Calculated properties

When Sn<sub>3</sub>Si<sub>11</sub> (space group I-4m2) is calculated with PET-OMat-S (machine-learned potential), the B<sub>0</sub> is 72 GPa.
We ran PET-OMat-S (machine-learned potential) on Nb<sub>6</sub>MoPt (space group Pm-3) and found that its B<sub>0</sub> is 189 GPa.
We ran SevenNet-0 (machine-learned potential) on B<sub>6</sub>N<sub>5</sub>P (space group Pmm2) and found that its B<sub>0</sub> is 248 GPa.
We ran GGA-PBEsol on MnGa<sub>2</sub>S<sub>2</sub>Se<sub>2</sub> (space group P1) and found that its B<sub>0</sub> is 40 GPa.
We ran PET-OMat-S (machine-learned potential) on Au<sub>7</sub>Ga (space group Fm-3m) and found that its B<sub>0</sub> is 123 GPa.
We ran GGA-PBEsol on SnHgS2 (space group R3m) and found that its B<sub>0</sub> is 43 GPa.
We ran SevenNet-0 (machine-learned potential) on La<sub>7</sub>Zn (space group Fm-3m) and found that its B<sub>0</sub> is 27 GPa.
When ordered CaAuAs<sub>0.25</sub>P<sub>0.75</sub> (space group Fmm2) is calculated with PET-OMAD-S (machine-learned potential), the B<sub>0</sub> is 72 GPa.
We ran PET-OMAD-S (machine-learned potential) on Zr<sub>3</sub>Pd<sub>4</sub>Bi<sub>3</sub>As (space group I222) and found that its B<sub>0</sub> is 100 GPa.
We ran optPBE-vdW on MgTi<sub>2</sub>Ir (space group Fm-3m) and found that its B<sub>0</sub> is 143 GPa.
We ran PET-OMat-S (machine-learned potential) on Ta6Ag3Au (space group Amm2) and found that its B<sub>0</sub> is 162 GPa.
When TiMo<sub>2</sub> (space group Cmmm) is calculated with HSE, the B<sub>0</sub> is 217 GPa.
When TiHfTaSe6 (space group P3m1) is calculated with rVV10, the B<sub>0</sub> is 39 GPa.
We ran PET-OMAD-S (machine-learned potential) on chalcopyrite MgSnP<sub>2</sub> and found that its B<sub>0</sub> is 58 GPa.
When Ti3TaN (space group Pm-3m) is calculated with r²SCAN, the B<sub>0</sub> is 188 GPa.
When Y2PtAg (space group P4/mmm) is calculated with PET-OMat-S (machine-learned potential), the B<sub>0</sub> is 81 GPa.
When Pd<sub>2</sub>NiIn<sub>4</sub> (space group R-3m) is calculated with MACE-MPA-0 (machine-learned potential), the B<sub>0</sub> is 70 GPa.
When RuAl7 (space group P4/mmm) is calculated with HSE, the B<sub>0</sub> is 114 GPa.
We ran MACE-MPA-0 (machine-learned potential) on Sr4ZnAu (space group P4/mmm) and found that its B<sub>0</sub> is 20 GPa.
We ran MACE-MPA-0 (machine-learned potential) on Al<sub>3</sub>Ga<sub>2</sub>P<sub>3</sub>Se<sub>3</sub> (space group Pmm2) and found that its B<sub>0</sub> is 56 GPa.
When ordered CaHf<sub>0.5</sub>Zr<sub>0.5</sub>O<sub>3</sub> (space group C2/m) is calculated with MACE-MPA-0 (machine-learned potential), the B<sub>0</sub> is 133 GPa.
We ran PET-OMat-S (machine-learned potential) on LaTiGaGe2 (space group I-4m2) and found that its B<sub>0</sub> is 76 GPa.
We ran SevenNet-0 (machine-learned potential) on AgTeF<sub>6</sub> (space group Fm-3m) and found that its B<sub>0</sub> is 33 GPa.
We ran GGA-PBEsol on Mg<sub>2</sub>CuGaTe<sub>4</sub> (space group I-42m) and found that its B<sub>0</sub> is 45 GPa.
We ran MACE-MPA-0 (machine-learned potential) on Ti<sub>2</sub>PtPd (space group P4/mmm) and found that its B<sub>0</sub> is 175 GPa.
When Nb2In (space group I4/mmm) is calculated with PET-OMat-S (machine-learned potential), the B<sub>0</sub> is 126 GPa.
When Ca<sub>2</sub>CdH<sub>6</sub> (space group Fm-3m) is calculated with GGA-PBEsol, the B<sub>0</sub> is 49 GPa.
When Cs3Ag2I (space group P4/mmm) is calculated with GGA-PBEsol, the B<sub>0</sub> is 10 GPa.
When MgBi<sub>2</sub> (space group I4<sub>1</sub>22) is calculated with GGA-PBEsol, the B<sub>0</sub> is 30 GPa.
When BeZnHgTe<sub>3</sub> (space group Cc) is calculated with SevenNet-l3i5 (machine-learned potential), the B<sub>0</sub> is 43 GPa.
When K<sub>2</sub>SnNbO<sub>6</sub> (space group Fm-3m) is calculated with MACE-MPA-0 (machine-learned potential), the B<sub>0</sub> is 122 GPa.
When NbMoGe<sub>4</sub> (space group C2/m) is calculated with SevenNet-0 (machine-learned potential), the B<sub>0</sub> is 148 GPa.